First-principles data

CaLaZnIn [F-43m], (110) surface, 10.7 Å film by DFT (PBEsol) (remark: doubtful) => density of electronic states g(E) within roughly 0.2 eV on either side of the Fermi level 0.693 states/eV per atom
η-Mn3N2 [I4/mmm], (101) surface, 5.4 Å film by HSE06 hybrid DFT (remark: not the ground state; doubtful: the result may owe much to the strain of another method's geometry) => magnetic moment 2.20 Bohr magnetons per atom
WMoNbSSe5 [Cm] by rev-vdW-DF2 => density of electronic states g(E) within roughly 0.4 eV on either side of the Fermi level 0.397 states/eV per atom, mixing energy relative to NbMo2SSe5 and NbW2SSe5 in the Cm structure -1.296 meV/atom
NbTaSi, (110)-oriented film, thickness ≈ 9 Å, indexed as {112} in the underlying tetragonal cell, Hf substituted for the outermost Ta by DFT (PBEsol) => density of electronic states g(E) within roughly 0.2 eV on either side of the Fermi level 0.791 states/eV per atom
(100) ZnPt2ScSr surface [I-4m2], 4.2 Å thin film by r2SCAN meta-GGA => mean nearest-neighbour distance 2.622 Å, slab thickness between the outermost nuclei 2.498 Å, shortest interatomic distance 2.486 Å
(110) NiCoFe3Mn surface [P4mm], 3.5 Å thin film by HSE06 hybrid DFT => WF 4.43 eV
SbTe [P-3m1], Sn substituting for Sb (site 1 of 3), 1 in 24 by r2SCAN+D3(BJ) => substitutional energy -0.42 eV
CoSO4 [Pnma], P substituting for O (3-fold site), 1 in 32 by DFT (PBEsol) (remark: not the ground state) => total spin magnetic moment of the cell 21 μB, maximum spin magnetic moment on a single atom 2.536 μB